Computed values

Hf₂B (R3̄m)
functional: DFT-r2SCAN
formation energy from the elements: -0.38 eV/atom